First-principles data

Compound	Symmetry	Functional	Remark	Formation energy [eV per atom]
Mo$_6$PtSn	Pm$\bar{3}$, #200	HSE06 hybrid DFT	doubtful: it includes the strain energy of another functional's geometry	-0.02
ordered Hg$_{0.75}$Zn$_{0.25}$Se	R3m, #160	GGA-PBEsol	-	-0.30
Pb$_2$S$_2$Se$_2$Ti	Fmm2, #42	rVV10	doubtful: it includes the strain energy of another functional's geometry	-0.79
Y3HfAl8	P3m1	MACE-MPA-0 (machine-learned potential)	-	-0.48